DFT results

Crystal  System  Method  Remark  Result
antipolar Pbca HfO2 (211) slab in vacuum (4 cation layers)  indexed on a 10.0 × 5.2 × 5.0 Å cell, bare  r2SCAN+rVV10  not checked against measurements  ⟨d_M–O⟩ for surface μ_2-O 1.98 angstrom; average net atomic charge (Bader) of surface oxygen with 2 cation neighbors -1.25 e; ⟨d_M–O⟩ for surface μ_3-O 2.15 angstrom; average net atomic charge (Bader) of surface oxygen with 3 cation neighbors -1.33 e; ⟨d_M–O⟩ for surface μ_4-O 2.17 angstrom; average net atomic charge (Bader) of surface oxygen with 4 cation neighbors -1.34 e
unsupported (011) nanosheet comprising 5 cationic layers of orthorhombic Pbcn-Hf0.5Zr0.5O2  indexed on a 4.9 × 5.7 × 5.2 Å cell, Hf and Zr in alternate planes, bare  r2SCAN+rVV10  not checked against measurements; it may have no barrier to the lower form; only metastable  average bond length d_avg of O coordinated to 2 metal atoms at the surface with lower E_vac 1.99 angstrom; ⟨q_Bader⟩ of O bound to 2 cations at the lower-E_vac surface -1.28 e; average bond length d_avg of O coordinated to 3 metal atoms at the surface with lower E_vac 2.10 angstrom; ⟨q_Bader⟩ of O bound to 3 cations at the lower-E_vac surface -1.30 e